DFT results

Calculations on the (100) surface of In3PAs2 (space group Imm2) (8.5 Å film) with DFT-PBEsol yield an electron affinity of 4.03 eV.

Calculations on ordered In₀.₅Ga₀.₅N (space group Cm) with DFT-PBEsol yield a unit-cell parameter a of 5.822 Å, a length of lattice vector b of 10.07 Å, a cell length c of 5.429 Å, a ρ of 6.651 g/cm3, a mean distance to the closest neighbouring atom of 1.996 Å and a conventional-cell β of 90.00 °.

With r2SCAN+SOC, we obtain for the (11-20) facet of N₃TaW₂ (space group P-6m2) (7.3 Å thick film) (remark: doubtful: it includes the strain energy of another functional's geometry) a surface formation energy of 2.15 J/m2.

In the lab, CuI (F-43m) shows a density of 5.65 g/cm³ (298 K). Calculations on CuI (space group P3m1) with r2SCAN+D3(BJ) yield a unit-cell parameter a of 4.097 Å, a cell length c of 21.54 Å, a ρ of 6.061 g/cm3, a mean distance to the closest neighbouring atom of 2.577 Å and an average interlayer spacing of 7.180 Å.

With optB88-vdW, we obtain for the (010) surface of HfTiSi2 (space group Pmc21) (10.3 Å film) an electronic density of states near the Fermi level (within about 0.2 eV) of 0.710 states/eV per atom.

With DFT-HSE06, we obtain for a neutral Se-on-S antisite defect (SeS) (site 4 of 6) in Mo₄S₆SeTe (space group Cm) (calculated in a cell of 24 atoms) a computed largest gap near EF of 1.091 eV and a computed energy of the lowest unoccupied state relative to the highest occupied state of 1.091 eV.

With DFT-PBE, we obtain for the (010) surface of PtNiGe2 (space group P21/m) (5.4 Å film) (remark: doubtful: it includes the strain energy of another functional's geometry) a surface formation energy of 1.26 J/m2.

With DFT-r2SCAN, we obtain for a Ge substitutional on Si (GeSi) in 1H-AlCaSi (on 1 of 8 sublattice sites) a unit-cell parameter a of 4.194 Å, a cell length c of 4.413 Å, a mean dopant-site bond length (CN = 3) of 2.442 Å and a ΔV/V (per-atom volumes) of 0.269 %.

With PET-OMAD-S (machine-learned potential), we obtain for CuPt-type In₀.₅Al₀.₅P a ΔHf of -0.36 eV per atom.

With DFT-PBE, we obtain for the neutral Nb vacancy (VNb) in a sheet of NbSe₂ (Se-rich environment, 36 atoms per supercell) a defect formation energy of 1.11 eV.

With PET-MAD-S 1.6 (machine-learned potential), we obtain for Be4Zn6Se3STe6 (space group Pm) (remark: doubtful: the cell and its end members may not have kept one structure) an energy relative to the composition-weighted average of Be₂Zn₃Se₂Te₃ and Be₂Zn₃S₂Te₃ in their Cm forms of 5.315 meV atom⁻¹.

With r2SCAN+rVV10, we obtain for a sheet of GeSb2STe3 (space group R3m) (2 layers) (remark: doubtful) an electron affinity of 3.96 eV.